{"formula": "CrAl7", "sg": "Fm-3m, cubic", "case": "neutral vacant Cr site (Va(Cr)), 32 atoms per supercell", "xc": "PBEsol+DMFT", "highest long-lived on-site d-electron moment in the paramagnetic (PM) phase [Bohr magnetons]": 2.748, "maximum equal-time d-shell moment [Bohr magnetons]": 3.197}
{"formula": "melilite-type Sr2MnGe2O7", "case": "O-site P (P(O)) (site 2 of 3), on 1 of 28 sublattice sites", "xc": "PBEsol+DMFT", "highest long-lived on-site d-electron moment in the paramagnetic (PM) phase [Bohr magnetons]": 4.823, "maximum equal-time d-shell moment [Bohr magnetons]": 4.840}
{"formula": "Fe5Pt2Ni5", "sg": "C2/m, monoclinic", "xc": "PBEsol+DMFT", "highest long-lived on-site d-electron moment in the paramagnetic (PM) phase [Bohr magnetons]": 2.323, "maximum equal-time d-shell moment [Bohr magnetons]": 2.643}
{"formula": "MgNiP2O7", "sg": "C2, monoclinic", "case": "neutral vacant O site (Va(O)) (site 3 of 4), 33 atoms per supercell", "xc": "PBEsol+DMFT", "highest long-lived on-site d-electron moment in the paramagnetic (PM) phase [Bohr magnetons]": 1.906, "maximum equal-time d-shell moment [Bohr magnetons]": 1.931}